compound, case, theory, remark, "C 1s binding energy (referenced to the vacuum level of the adsorbate-free surface, calibrated to one measured line) [eV]"
α-cristobalite SiO₂ (101) with a trimethylsiloxy grafting density of 2.4 nm⁻² and a surface OH density of 2.4 nm⁻², "C atom (in a molecule with no bond to the surface; bonded to 2 H, O and C; one of 4 alike) of intact adsorbed Si(OEt)4, adsorbate coverage of 0.61 per nm²", r2SCAN ΔSCF on r2SCAN+rVV10 geometries, "its lab check passed, but had no case like this; one of several forms of this termination", 291.36